Q: What does r²SCAN+rVV10 give for the band of the symmetric Si-C stretch of CH3 bonded to Si (one mode per cell) at the reacting site after the step Si-H* + SiMe3(NMe2) → Si-SiMe3* + HNMe2 on H/Si(110) at 1 ML coverage (one H atop each surface Si) (computational cell 1.3 nm² in area) (remark: the product may have lower forms)?
A: The harmonic wavenumber is 630 1/cm and the harmonic frequency with H replaced by D is 567 1/cm.

Task: estimate the r²SCAN+rVV10 result for the band of the antisymmetric Si-Cl stretch of Cl bonded to Si (one mode per cell) at the reacting site before the step O-SiHCl2* + H2O → O-SiHCl(OH)* + HCl (earlier: SiHCl3 binds at O-H and loses Cl as HCl) on OH-terminated amorphous SiO2 (4.1 OH nm⁻²) (computational cell 1.5 nm² in area) (remark: such values missed their lab check in r2SCAN+rVV10; one small patch, and a learned potential made the glass; less sure, as it couples to atoms that were held).
Answer: harmonic wavenumber 578 1/cm and harmonic frequency with H replaced by D 545 1/cm